Computed values

Compound & Space group & Case & Method & Remark & Computed total extent of surface states into the band gap [eV] & Computed in-gap extent of occupied surface states above the bulk VBM [eV] & Computed extent of unoccupied surface states into the band gap [eV] \\
\hline
Ga2BeS4 & I-42m & face: (1 0 2) & a search for surface states (r²SCAN) & - & 0.45 & 0.45 & 0.00 \\
Ag3TeS & P21/c & face: (1 0 0) & a search for surface states (r²SCAN+rVV10) & a narrow gap among heavy atoms, without spin-orbit coupling & 0.00 & 0.00 & 0.00 \\